Computed values

According to HISS, a (110) slab of NaTaN2 (space group I-42d) (7.5 Å film) has an electron affinity of 2.3 eV. At the HISS level, a (110) slab of Sc4GeO8 (space group C2/m) (8.9 Å film) shows an electron affinity of 1.4 eV. According to DFT (LDA), a 2D form of zinc tetracyanoborate (ZnB2C8N8) (space group P-3m1) (1 layer) has an electron affinity of 4.8 eV. According to r²SCAN+SOC, a (100) slab of LaCuS2 (space group Pnma) (14.3 Å film) has an electron affinity of 3.1 eV. According to DFT-HSE06, the (001) surface of Cs2AgCl (space group Cmcm) (4.9 Å film) has an electron affinity of 1.6 eV. At the vdW-DF2 level, a (100) slab of SrSbO2Cl (space group Cmcm) (8.5 Å film) shows an electron affinity of 4.4 eV. At the DFT-PBEsol level, a (100) slab of ordered PbSe0.75Te0.25 (space group P21/m) (10.1 Å film) (remark: doubtful: the cells may differ in a second way, such as a distortion that only some of them made, so their differences needn't come from the stated change) shows an electron affinity of 3.6 eV. At the LAK level, a 2D form of In2SSe2 shows an electron affinity of 4.2 eV. According to DFT (LDA), a (11-20) slab of ordered PbS0.2Te0.8 (space group R-3m) (9.0 Å film) has an electron affinity of 4.1 eV. According to DFT-HSE06, a (100) slab of TbAgTe2 (space group P-421m) (6.9 Å film) (remark: not the ground state) has an electron affinity of 3.9 eV. According to rev-vdW-DF2, a neutral vacancy on the Sn sublattice (V_Sn) in a sheet of PdSnSe4 (36-atom cell) has an electron affinity of 5.1 eV. According to PBEsol+D3(BJ), the (11-20) surface of In4N3As (space group P3m1) (7.3 Å film) has an electron affinity of 4.6 eV. At the DFT-HSE06 level, a neutral Zr vacancy in a sheet of ZrF4 (40-atom cell) shows an electron affinity of 9.8 eV. At the DFT-HSE06 level, a (11-20) slab of Y2CS (space group P63/mmc) (9.2 Å film) shows an electron affinity of 2.9 eV. According to HISS+SOC, the (010) surface of BaAuSbSe3 (space group P21/m) (4.1 Å film) (remark: doubtful: this k-mesh is coarse for a metal) has an electron affinity of 4.2 eV. According to r²SCAN+rVV10, a (010) slab of MgLu2TiO6 (space group P21/c) (8.3 Å film) has an electron affinity of 2.8 eV. At the DFT-PBEsol level, a slab model of the (100) surface of AgZn2GaS4 (about 11 Å thick ({110} on the underlying tetragonal axes), with Se for the outermost S) shows an electron affinity of 4.6 eV. At the DFT-r2SCAN level, the (001) surface of HfFeGe (space group P4/nmm) (6.2 Å film) shows an electron affinity of 3.1 eV. According to DFT-PBEsol, a (010) slab of Ag2SnTe3 (space group Fdd2) (20.3 Å film) has an electron affinity of 4.7 eV. According to DFT-HSE06, a 2D form of ordered PtS0.75Se1.25 (remark: doubtful) has an electron affinity of 4.0 eV. According to DFT (LDA), a (010) slab of ordered In0.5Al0.5S (space group Ima2) (13.5 Å film) has an electron affinity of 3.8 eV. At the TPSS level, a (110) slab of β-sodium tetrahydroborate (space group P42/nmc) (9.0 Å film) shows an electron affinity of 0.8 eV. At the DFT-HSE06 level, a (100) slab of InGaNSb (space group Pmn21) (7.6 Å film) shows an electron affinity of 3.9 eV. According to HISS, a (100) slab of BeHg2Te3 (space group Cmc21) (13.1 Å film) has an electron affinity of 3.6 eV.